DFT results

| Compound | Symmetry | Method | Result |
|---|---|---|---|
| EuO6RuTe | No. 163 | DFT (r2SCAN) | magnetization 0.48 T; spin polarization ratio at the Fermi level 100 % |
| Na2CuSnSe4 | I-4 | r²SCAN+rVV10 | magnetization 0.057 T |
| intermetallic Ni5Pt2Cu2 | No. 12 | DFT (r2SCAN) | magnetization 0.47 T; spin polarization ratio at the Fermi level -71 % |
| thallium cobalt bromide (Tl4CoBr6) | No. 9 | r²SCAN+U+rVV10 | magnetization 0.094 T |
| BrCl4Pu2 | No. 166 | r²SCAN+rVV10 | magnetization 0.64 T; spin polarization ratio at the Fermi level 100 % |
| intermetallic HfNi4 | No. 123 | DFT (r2SCAN) | magnetization 0.15 T; spin polarization ratio at the Fermi level -80 % |
| intermetallic Hf5VFe4 | No. 123 | DFT (r2SCAN) | magnetization 0.011 T; spin polarization ratio at the Fermi level -15 % |
| Ti2Fe3Sn | P63/mmc | DFT (r2SCAN) | magnetization 0.55 T; spin polarization ratio at the Fermi level 36 % |
| Rb2NpF7 | C2/c | DFT (r2SCAN) | magnetization 0.14 T |
| Co3H8N22 | No. 14 | DFT (r2SCAN) | magnetization 0.29 T |
| cesium copper tin fluoride (Cs2Cu3SnF12) | No. 166 | DFT (r2SCAN) | magnetization 0.039 T |
| KLi6WO6 | R-3m | r²SCAN+U | magnetization 0.084 T |
| Ba2MgTaO6 | Fm-3m | DFT (r2SCAN) | magnetization 0.085 T; spin polarization ratio at the Fermi level -99 % |
| Ca2La3Mg3 | Immm | DFT (r2SCAN) | magnetization 0.029 T; spin polarization ratio at the Fermi level 2 % |
| CaHf2Ni9 | R-3m | DFT (r2SCAN) | magnetization 0.11 T; spin polarization ratio at the Fermi level -51 % |
| intermetallic Ti6FeNi5 | No. 10 | DFT (r2SCAN) | magnetization 0.12 T; spin polarization ratio at the Fermi level 26 % |
| intermetallic WFe2 | No. 194 | DFT (r2SCAN) | magnetization 1.56 T; spin polarization ratio at the Fermi level -10 % |
| EuO6RaSbSr | No. 15 | DFT (r2SCAN) | magnetization 0.46 T |
| CuMnP2Se6 | No. 5 | r²SCAN+rVV10 | magnetization 0.21 T; spin polarization ratio at the Fermi level 100 % |
| VMn2Al3 | P4mm | DFT (r2SCAN) | magnetization 0.33 T; spin polarization ratio at the Fermi level 11 % |
| barium plutonium sulfide (BaPu4S8) | No. 12 | r²SCAN+rVV10 | magnetization 0.50 T; spin polarization ratio at the Fermi level 100 % |
| BrCGd2 | No. 194 | DFT (r2SCAN) | magnetization 1.99 T; spin polarization ratio at the Fermi level -30 % |
| francium molybdenum fluoride (Fr3MoF8) | No. 121 | r²SCAN+U | magnetization 0.048 T |
| cerium cobalt silicide (CeCo9Si4) | No. 140 | DFT (r2SCAN) | magnetization 0.75 T; spin polarization ratio at the Fermi level 52 % |
| barium gadolinium niobate | No. 87 | DFT (r2SCAN) | magnetization 0.53 T |
| thallium manganese vanadium bromide (TlMnVBr6) | No. 5 | r²SCAN+U+rVV10 | magnetization 0.29 T |
| ZrTiIn2 | P4/mmm | DFT (r2SCAN) | magnetization 0.14 T; spin polarization ratio at the Fermi level 16 % |
| LaYSi | P4/nmm | DFT (r2SCAN) | magnetization 0.23 T; spin polarization ratio at the Fermi level 9 % |
| intermetallic HfCuAu | No. 107 | DFT (r2SCAN) | magnetization 0.068 T; spin polarization ratio at the Fermi level 22 % |
| intermetallic La6PtIn2 | No. 189 | DFT (r2SCAN) | magnetization 0.037 T; spin polarization ratio at the Fermi level 16 % |
| SrCaAl | Cmcm | DFT (r2SCAN) | magnetization 0.041 T; spin polarization ratio at the Fermi level 2 % |
| titanium iron germanide (TiFe14Ge) | No. 65 | DFT (r2SCAN) | magnetization 2.08 T; spin polarization ratio at the Fermi level -38 % |